Crystal  Symmetry  Case  Functional  Result
Na$_2$AgCu$_3$O$_6$  C2/m, monoclinic  temperature: 300  r2SCAN+U  c-axis lattice thermal conductivity at 300 K from the Boltzmann transport equation with r2SCAN+U 2.43 W m-1 K-1
BaCu$_2$O$_4$  Fmmm, orthorhombic  temperature: 300  r2SCAN+U  c-axis lattice thermal conductivity at 300 K from the Boltzmann transport equation with r2SCAN+U 31.17 W m-1 K-1
Tb$_2$Ni$_2$O$_7$  Fd$\bar{3}$m, cubic  temperature: 300, grain: 50  r2SCAN+U  c-axis lattice thermal conductivity at 300 K from the Boltzmann transport equation with r2SCAN+U 8.76 W m-1 K-1; κ$_L$/κ$_L$,bulk for 50 nm grains at 300 K (r2SCAN+U) 43 %
BaCu$_2$O$_2$  I4$_1$/amd, tetragonal  temperature: 300  r2SCAN+U  c-axis lattice thermal conductivity at 300 K from the Boltzmann transport equation with r2SCAN+U 2.49 W m-1 K-1